Calculations on carbon (C) [Fd-3m] (uniaxial tension along [111] superimposed on a constant hydrostatic tensile stress of 2 GPa, other stress components relaxed, stress and strain relative to the hydrostatic state) with r2SCAN yield a H(ε = 1%) − H(ε = 0) in tension of 2.1 meV/atom, a H(ε = 2.5%) − H(ε = 0) in tension of 12.6 meV/atom, a H(ε = 5%) − H(ε = 0) in tension of 47.4 meV/atom, a H(ε = 7.5%) − H(ε = 0) in tension of 99.9 meV/atom, a H(ε = 10%) − H(ε = 0) in tension of 165.0 meV/atom and a H(ε = 12.5%) − H(ε = 0) in tension of 237.2 meV/atom.

Calculations on a surface Ir atom (bonded to H and 9 Ir; 1.2 Å below the adsorbate-free surface's top heavy atom; one of 2 alike) beside reacted GeH4 (split into GeH2 (on Ir) and 2 × H (on Ir)) on Ir(111) with a quarter monolayer of O adsorbed at fcc hollows in a (2×2) pattern (θ = 0.98 nm⁻²) with r2SCAN ΔSCF on r2SCAN+rVV10 geometries (remark: its lab check passed, but had no case like this; other products may be lower) yield an Ir 4f7/2 core-level binding energy relative to E_F (calibrated against one experimental peak) of 60.41 eV, an Ir 4f7/2 chemical shift referenced to the substrate's own Ir 4f7/2 line of -0.40 eV, an initial-state part of BE(Ir 4f7/2) − BE(substrate Ir 4f7/2) of -0.59 eV and a final-state component of the Ir 4f7/2 CLS (referenced to the substrate line) of 0.19 eV.

Calculations on the reaction [C6H4N3]* + HfCl4 → Cl* + [C6H4N3]HfCl3 at a full inhibitor layer of benzotriazole (bound by benzotriazole + NH2* → C6H4N3* + NH3; 3.4 per nm²) on amorphous Si3N4 with 4.3 NH2 and 4.3 NH per nm² (1.16 nm² cell, gas at 10 Pa) with transition-state theory on HSE06-D3(BJ)//r2SCAN+rVV10 (remark: not checked against measurements; its edge-sharing tetrahedra may be unusually reactive; one patch of a glass that a learned potential made; the slab has a lower form; with estimated vibrations) yield an Arrhenius parameter E_a for the rate constant from the adsorbed state at 250 °C of 1.79 eV, a common logarithm of the forward reaction rate coefficient (per second, from the adsorbed state) at 250 °C of -6.5, a log10 of the rate constant of the reverse reaction in s⁻¹ at 250 °C of -1.9 and a log10 of the probability of reaction per gas-surface collision at 250 °C of -16.6.

Calculations on the cyclic adsorbate cyclo[CH₂CH₂CH₂CH₂CH₂] on a Co(0001) slab with rev-vdW-DF2 yield a ΔZPE_ads of -0.05 eV, a net atoms-in-molecules (AIM) charge of the adsorbate of -0.04 e, an adsorption-induced work function change at a coverage of one adsorbate per 0.85 nm² of -0.61 eV and a highest unscaled harmonic adsorbate frequency ω_max of 2992 cm-1.

Calculations on interstitial F at the (101) twin boundary in C54 TiSi2 (1.24 solute atoms per nm², with a the shortest axis and c the longest) with RPBE (remark: not checked against measurements) yield a segregation energy at the most favourable site relative to the corresponding bulk TiSi₂ site, negative if bound of -0.30 eV.

Calculations on gaseous TiCl(NMe2)2 (name: chlorobis(dimethylamido)titanium) with PBE0-D3(BJ)//ωB97X-D3(BJ) (remark: not checked against measurements; a ground state's spin is unsure) yield an electron affinity E(optimized neutral) − E(optimized anion) of 0.58 eV and an anion vertical detachment energy of 1.00 eV.

Calculations on the gas-phase reaction BaEt2 → BaHEt + C2H4 with r2SCAN-D4//PBE0-D3(BJ) (remark: not checked against measurements) yield a reaction enthalpy at 298 K of 107.1 kJ mol⁻¹.

Calculations on the dissociation of SnCl₃(NSi₂H₆) into SnCl₂(NSi₂H₆) and Cl in the gas phase with ωB97M-V//ωB97X-D3(BJ) (remark: not checked against measurements) yield a D_0 of 3.64 eV.